crystal	symmetry	method	result
Rh2GeBi	No. 26	r2SCAN meta-GGA	interband contribution to ε2 at 0.5 eV 21; interband contribution to ε2 at 0.75 eV 26; interband contribution to ε2 at 1 eV 29; interband contribution to ε2 at 1.25 eV 25; interband contribution to ε2 at 1.5 eV 24; interband contribution to ε2 at 2 eV 24
AlLa2Ge3	No. 44	r2SCAN meta-GGA	interband contribution to ε2 at 0.5 eV 63; interband contribution to ε2 at 0.75 eV 40; interband contribution to ε2 at 1 eV 39; interband contribution to ε2 at 1.25 eV 26; interband contribution to ε2 at 1.5 eV 23; interband contribution to ε2 at 2 eV 14
Ni4Ti2ZrP4	No. 6	r2SCAN meta-GGA	interband contribution to ε2 at 0.5 eV 30; interband contribution to ε2 at 0.75 eV 37; interband contribution to ε2 at 1 eV 37; interband contribution to ε2 at 1.25 eV 28; interband contribution to ε2 at 1.5 eV 28; interband contribution to ε2 at 2 eV 21
GaIr2Y2	No. 15	r2SCAN meta-GGA	interband contribution to ε2 at 0.5 eV 60; interband contribution to ε2 at 0.75 eV 40; interband contribution to ε2 at 1 eV 33; interband contribution to ε2 at 1.25 eV 27; interband contribution to ε2 at 1.5 eV 23; interband contribution to ε2 at 2 eV 17
Fe3Co	Pmma	r2SCAN meta-GGA	interband contribution to ε2 at 0.5 eV 43; interband contribution to ε2 at 0.75 eV 29; interband contribution to ε2 at 1 eV 24; interband contribution to ε2 at 1.25 eV 22; interband contribution to ε2 at 1.5 eV 20; interband contribution to ε2 at 2 eV 19
Ni4YCaP4	No. 123	r2SCAN meta-GGA	interband contribution to ε2 at 0.5 eV 30; interband contribution to ε2 at 0.75 eV 27; interband contribution to ε2 at 1 eV 21; interband contribution to ε2 at 1.25 eV 19; interband contribution to ε2 at 1.5 eV 17; interband contribution to ε2 at 2 eV 12
Sn2AsSe	No. 141	r²SCAN+rVV10	interband contribution to ε2 at 3 eV 18; interband contribution to ε2 at 5 eV 3.7
insizwaite (platinum dibismuthide)	-	r²SCAN+rVV10	interband contribution to ε2 at 3 eV 14; interband contribution to ε2 at 5 eV 6.6
CuNiCo2	No. 166	r2SCAN meta-GGA	interband contribution to ε2 at 3 eV 14; interband contribution to ε2 at 5 eV 4.3
Ni2LaBaSb2	No. 164	r²SCAN+rVV10	interband contribution to ε2 at 0.5 eV 35; interband contribution to ε2 at 0.75 eV 14; interband contribution to ε2 at 1 eV 21; interband contribution to ε2 at 1.25 eV 14; interband contribution to ε2 at 1.5 eV 15; interband contribution to ε2 at 2 eV 9.6
Sc5SnBi4	I4/m	r²SCAN+rVV10	interband contribution to ε2 at 0.5 eV 19; interband contribution to ε2 at 0.75 eV 28; interband contribution to ε2 at 1 eV 20; interband contribution to ε2 at 1.25 eV 17; interband contribution to ε2 at 1.5 eV 14; interband contribution to ε2 at 2 eV 15
Ir2MnTi3	No. 123	r2SCAN meta-GGA	interband contribution to ε2 at 3 eV 23; interband contribution to ε2 at 5 eV 15
SnPd4Te	No. 63	r2SCAN meta-GGA	interband contribution to ε2 at 0.5 eV 68; interband contribution to ε2 at 0.75 eV 74; interband contribution to ε2 at 1 eV 52; interband contribution to ε2 at 1.25 eV 37; interband contribution to ε2 at 1.5 eV 26; interband contribution to ε2 at 2 eV 15
Ti2Zr2SbAs	No. 107	r2SCAN meta-GGA	interband contribution to ε2 at 0.5 eV 47; interband contribution to ε2 at 0.75 eV 33; interband contribution to ε2 at 1 eV 30; interband contribution to ε2 at 1.25 eV 29; interband contribution to ε2 at 1.5 eV 24; interband contribution to ε2 at 2 eV 19
In3Ba8	No. 221	r2SCAN meta-GGA	interband contribution to ε2 at 3 eV 5.8; interband contribution to ε2 at 5 eV 3.2
IrMg2Ca6	No. 225	r2SCAN meta-GGA	interband contribution to ε2 at 0.5 eV 84; interband contribution to ε2 at 0.75 eV 56; interband contribution to ε2 at 1 eV 23; interband contribution to ε2 at 1.25 eV 15; interband contribution to ε2 at 1.5 eV 9.1; interband contribution to ε2 at 2 eV 5.2
Y6As5	No. 12	r²SCAN+rVV10	interband contribution to ε2 at 3 eV 8.4; interband contribution to ε2 at 5 eV 8.6
PdPt2Ge	No. 69	r2SCAN meta-GGA	interband contribution to ε2 at 3 eV 18; interband contribution to ε2 at 5 eV 7.9
Ga3Zn	No. 123	r2SCAN meta-GGA	interband contribution to ε2 at 3 eV 5.7; interband contribution to ε2 at 5 eV 1.1
Al2Sc3Ge4	No. 12	r2SCAN meta-GGA	interband contribution to ε2 at 0.5 eV 50; interband contribution to ε2 at 0.75 eV 31; interband contribution to ε2 at 1 eV 23; interband contribution to ε2 at 1.25 eV 24; interband contribution to ε2 at 1.5 eV 24; interband contribution to ε2 at 2 eV 25
Zn5Zr3	No. 63	r2SCAN meta-GGA	interband contribution to ε2 at 3 eV 11; interband contribution to ε2 at 5 eV 8.6
Sc5GeS5	No. 12	r2SCAN meta-GGA	interband contribution to ε2 at 3 eV 6.8; interband contribution to ε2 at 5 eV 6.7
In5IrRh4	No. 123	r2SCAN meta-GGA	interband contribution to ε2 at 0.5 eV 24; interband contribution to ε2 at 0.75 eV 17; interband contribution to ε2 at 1 eV 18; interband contribution to ε2 at 1.25 eV 18; interband contribution to ε2 at 1.5 eV 16; interband contribution to ε2 at 2 eV 14
Ti2Ta3Si4	P21/c	r2SCAN meta-GGA	interband contribution to ε2 at 3 eV 14; interband contribution to ε2 at 5 eV 11
Cu2Ni12Si7	No. 174	r2SCAN meta-GGA	interband contribution to ε2 at 3 eV 9.2; interband contribution to ε2 at 5 eV 10
Al4HfY	No. 216	r2SCAN meta-GGA	interband contribution to ε2 at 0.5 eV 38; interband contribution to ε2 at 0.75 eV 31; interband contribution to ε2 at 1 eV 26; interband contribution to ε2 at 1.25 eV 30; interband contribution to ε2 at 1.5 eV 35; interband contribution to ε2 at 2 eV 38
Ni5P2	No. 72	r2SCAN meta-GGA	interband contribution to ε2 at 0.5 eV 50; interband contribution to ε2 at 0.75 eV 39; interband contribution to ε2 at 1 eV 41; interband contribution to ε2 at 1.25 eV 34; interband contribution to ε2 at 1.5 eV 27; interband contribution to ε2 at 2 eV 19
Cu4TlSe3	No. 123	r2SCAN meta-GGA	interband contribution to ε2 at 0.5 eV 22; interband contribution to ε2 at 0.75 eV 4.6; interband contribution to ε2 at 1 eV 3.3; interband contribution to ε2 at 1.25 eV 2.3; interband contribution to ε2 at 1.5 eV 1.9; interband contribution to ε2 at 2 eV 8.0
SnAg3Ba2Sb4	No. 115	r²SCAN+rVV10	interband contribution to ε2 at 3 eV 14; interband contribution to ε2 at 5 eV 6.1
Ba2CuZn3Sn4	P-4m2	r2SCAN meta-GGA	interband contribution to ε2 at 3 eV 15; interband contribution to ε2 at 5 eV 6.1
OsSe2	Pa-3	r2SCAN meta-GGA	interband contribution to ε2 at 3 eV 16; interband contribution to ε2 at 5 eV 14
Ho3Rh9Sn3Si2	P-62m	r2SCAN meta-GGA	interband contribution to ε2 at 0.5 eV 55; interband contribution to ε2 at 0.75 eV 38; interband contribution to ε2 at 1 eV 45; interband contribution to ε2 at 1.25 eV 37; interband contribution to ε2 at 1.5 eV 25; interband contribution to ε2 at 2 eV 20